formula  space group  method  electrons per atom (filled shells, O 2p)  band centre from the valence band top (filled shells, O 2p) [eV]
Sc<sub>4</sub>Np<sub>4</sub>O<sub>11</sub>  Pm, #6  r²SCAN+U  4.9  -5.39